Simulation summary

TaVTe5Se3 (space group P1) by PET-OMat-S (machine-learned potential) -> formation energy -0.32 eV/atom
TiMnIr2Br12 (space group C2) by vdW-DF-cx -> formation energy -0.98 eV/atom
Ta2WMo (space group C2/m) by vdW-DF (remark: doubtful: it includes the strain energy of another functional's geometry) -> formation energy -0.04 eV/atom
Bi3SbS6 (space group Cm) by PET-OMAD-S+D3(BJ) (machine-learned potential) -> formation energy -0.43 eV/atom